DFT results

Bi3SbS3Te3 [Cm], P substituting for S (next to 3 Bi), 1 in 9
functional: HSE06+D3(BJ)
remark: doubtful: it includes the strain energy of another functional's geometry
energy of substitution: 1.97 eV

Si$_4$CGe$_3$ [I$\bar{4}$2m], P atom occupying a C lattice site, 1/8 substitution
functional: MS0
remark: doubtful: it includes the strain energy of another functional's geometry
energy of substitution: -0.39 eV

BaCaCuAl [R3m], In substituting for Al, 1 in 7
functional: HSE06
energy of substitution: -0.30 eV

Ca$_3$Zn$_2$As$_4$ [C2/m], Mg atom occupying a Zn lattice site, 1/8 substitution
functional: r2SCAN
energy of substitution: -0.53 eV

GaAl$_4$P$_4$As [I$\bar{4}$], Sb atom occupying a P lattice site, 1/16 substitution
functional: HSE06
remark: doubtful: it includes the strain energy of another functional's geometry
energy of substitution: 1.22 eV

A15 Mo3Ge [Pm-3n], Y substituting for Mo, 1 in 24
functional: r2SCAN+SOC
remark: doubtful: it includes the strain energy of another functional's geometry
energy of substitution: 1.11 eV

SrAgIn [P31m], Pd atom occupying an Ag lattice site (next to 3 In and 6 Sr), 1/9 substitution
functional: r2SCAN
energy of substitution: -0.77 eV

TaNbWMo [Cmm2], Mn atom occupying a Ta lattice site, 1/9 substitution
functional: PET-OMat-S (machine-learned potential)
energy of substitution: 0.20 eV

Zr$_3$NbC$_2$N$_2$ [R$\bar{3}$m], Mo atom occupying a Nb lattice site, 1/4 substitution
functional: PET-OMAD-S (machine-learned potential)
energy of substitution: 1.46 eV

SrHfO$_3$ [Cmcm], Na atom occupying a Sr lattice site (8-fold site), 1/8 substitution
functional: rev-vdW-DF2
remark: doubtful: it includes the strain energy of another functional's geometry
energy of substitution: 4.82 eV

Cu$_2$InAlTe$_4$ [I$\bar{4}$], Ge atom occupying an In lattice site, 1/5 substitution
functional: TM
remark: doubtful: it includes the strain energy of another functional's geometry
energy of substitution: 1.23 eV

RhPd$_3$ [I4/mmm], Co atom occupying a Pd lattice site (site 1 of 2), 1/24 substitution
functional: PBEsol
energy of substitution: 0.13 eV

TiRhCuSn [F$\bar{4}$3m], Hf atom occupying a Ti lattice site, 1/8 substitution
functional: HSE06
remark: doubtful: it includes the strain energy of another functional's geometry
energy of substitution: -0.17 eV

LiAlP$_2$S$_6$, Pb atom occupying a P lattice site in a sheet, 1/8 substitution
functional: MS0
remark: doubtful: it includes the strain energy of another functional's geometry
energy of substitution: 3.43 eV

Sr$_2$Cu$_2$Zn [C2/m], Li atom occupying a Cu lattice site, 1/14 substitution
functional: r2SCAN
energy of substitution: 0.22 eV

Ag$_2$In$_2$SiS$_6$ [Cc], Ga atom occupying a Si lattice site, 1/4 substitution
functional: LDA
remark: doubtful: it includes the strain energy of another functional's geometry
energy of substitution: 1.21 eV